1. substitutional P on the Ru site at the Σ3 (112)[1$\bar{1}$0] symmetric tilt grain boundary of CsCl-type RuAl, substitutional at the most compressed Ru site, one solute per 0.87 nm²: r²SCAN (remark: not checked against measurements; the host has moments that may be an artifact) solute binding energy relative to a substitutional site in bulk RuAl, negative if bound 0.42 eV
2. a bilayer of MoSiGeN4 (N-Si-N-Mo-N-Ge-N from the bottom) on MoSi2N4 sliding from AbBcBbA BcCaCcB to AbBcBbA CaAbAaC stacking, sites lettered from the bottom, anions in capitals, strained to a common lattice: rev-vdW-DF2 (remark: not checked against measurements) lattice parameter 2.928 angstrom, change in the vacuum-to-vacuum electric potential difference, top minus bottom -300.2 mV, switchable P_2D (half the absolute change in vertical dipole per area) 1.329 pC/m, peak interlayer shear stress (out of AbBcBbA BcCaCcB stacking) 485 MPa
3. S diffusion along the coincidence interface of Cu(111) with two sheets of graphene, supercell with 12:13 surface unit cells, rotation angle 16.1°, in-plane strains in graphene of -1.5% and -1.5%: RPBE+D4 (remark: the same calculation in r2SCAN missed its lab check; an idealized interface) energy penalty for substitutional occupancy by S relative to its most stable state there 0.00 eV, substitutional sulfur–copper vacancy pair energy relative to the most stable sulfur state there 0.77 eV, E(S interstitial or interstitialcy) − E(most stable S state there) 1.07 eV
4. Ruddlesden-Popper Ba4Ti3O10, (001) film at +2% biaxial strain, space group Fmm2, the ideal Ruddlesden-Popper cell's axes a ≤ b: r2SCAN+rVV10 (remark: not checked against measurements) unit cell parameter a 4.095 angstrom, b 4.095 angstrom, c lattice parameter 28.712 angstrom, V$_{cell}$/Z 240.76 Å3, average cation–anion–cation bond angle between linked octahedra 171.9 °
5. a-InGaZnO (In:Ga:Zn = 1:2:1), O atom (bonded to 1 In, 2 Ga and 1 Zn; to 1 In and 2 Ga without the defect; 3.66 Å from the defect) at an O vacancy (charge +2; the missing O was bonded to 2 Ga and 2 Zn; nearest metals Ga at 2.1 Å, Zn at 2.2 Å, Zn at 2.5 Å, Ga at 2.6 Å and Ga at 3.4 Å): LAK on r2SCAN geometries (remark: such values missed their lab check; a learned potential made the glass) oxygen-17 quadrupolar coupling C_Q -2.29 MHz
6. the reaction H2* + O* → OH* + H* on Si-terminated Mo3Si(110) precovered with 14.8 Si per nm², 1.35 nm² cell: optB88-vdW//rev-vdW-DF2 (remark: the same calculation in rev-vdW-DF2 missed its lab check on clean surfaces' barriers; the surface itself rearranges; the layer has a lower arrangement that the search missed; the barrier may be too high, as the path starts above the reactants' lowest state; a lower path, on which other bonds change too, may exist) E$_{a}$ relative to separately adsorbed reactants 2.09 eV, reverse E$_{a}$ relative to isolated adsorbed products 1.71 eV
7. MgCp2 adsorbed on a free monolayer of WS2, coverage 0.72 per nm², intact: ωB97M-V//r2SCAN+rVV10 (remark: not checked against measurements) energy of adsorption, negative when adsorption is favorable -0.62 eV
8. CO adsorbed on fluorinated α-Al2O3(0001), with 5.1 terminal F and 5.1 bridging F per nm², coverage 0.73 per nm², intact: r2SCAN+rVV10 shortest bond from adsorbate C to surface Al 2.25 angstrom, largest change in C-O bond length on adsorption -0.008 angstrom